We ran r²SCAN on r²SCAN+rVV10 geometries on an O atom (in C2H3O2; bonded to C, and to Zn of the surface; one of 2 alike) of reacted acetic acid (split into C2H3O2 (on Zn) and H (on O)) on hydroxylated (0001) surface of wurtzite ZnO with 5.6 bridging OH groups per nm² (areal coverage of 0.92 per square nanometer) (remark: the slab has an unscreened polarization field; other products may be lower) and found that its Bader atomic charge q(O) in the electronic ground state is -1.26 e, its q_Bader(O) with the core hole (hole charge included) is -0.73 e, its increase in the adsorbate's Bader electron population with the core hole (an overestimate of the charge transfer) is 0.19 and its max–min spread in initial-state O 1s chemical shifts among like atoms is 0.18 eV.
We ran r²SCAN on r²SCAN+rVV10 geometries on a surface O atom (bonded to 3 Hf, and to Ti of the adsorbate; 1.3 Å below the adsorbate-free surface's top heavy atom) beside the adsorbed product of the step O-H* + Ti(OiPr)4 → O-Ti(OiPr)3* + iPrOH on hydroxylated monoclinic HfO2(-111), with 2.3 terminal OH and 2.3 bridging OH per nm² (coverage 0.76 per nm²) (remark: the product may have lower forms) and found that its Bader atomic charge q(O) in the electronic ground state is -1.33 e and its q_Bader(O) with the core hole (hole charge included) is -0.82 e.